Calculated properties

Calculations on FeCo (110) deposited on YScO$_{3}$ (001) with r2SCAN+rVV10 (remark: this method failed a lab check: work of separation) yield a work of separation of 1.93 J/m². With r2SCAN+rVV10, we obtain for BaNiO3(10-10) [P6_3/mmc] deposited on TiO2(101) [P4_2/mnm] a work of separation of 0.625 J/m², a shortest distance across of 2.35 Å and an interface dipole of -2.37 eV.